DFT results

According to r²SCAN+rVV10, Cs3Re3S4I4 (Fm-3m) has a number of electrons in occupied 5p states per Cs atom of 6.0, a cesium 5p band centre (filled states only, valence band top at zero) of -7.43 eV, a number of electrons in occupied 5d states per Re atom of 5.5, a rhenium 5d band centre (filled states only, valence band top at zero) of -2.92 eV, a number of electrons in occupied 3p states per S atom of 4.5 and a sulfur 3p band centre (filled states only, valence band top at zero) of -3.01 eV. According to r²SCAN+rVV10, Cs2NbI4F2 (I4/mmm) has an average Bader volume of Cs of 39.9 Å3, an average Bader volume of Nb of 13.5 Å3, an average Bader volume of I of 51.7 Å3 and an average Bader volume of F of 19.8 Å3. At the r²SCAN level, AgOF (P-1) shows an effective mass of electrons of 2.70 m_e. According to r²SCAN, Mg8InGa2 (P-1) has a plasma energy of 6.24 eV, a Fermi velocity v_F (rms) of 9.43 ×10⁵ m/s, a ρ_0 × λ of 12.7 ×10⁻¹⁶ Ω m², a smallest intraband plasma frequency of 5.86 eV, a largest intraband plasma frequency of 6.73 eV and an electrical resistivity times electron mean free path (ρ·λ) for transport along the best axis of 11.4 ×10⁻¹⁶ Ω m².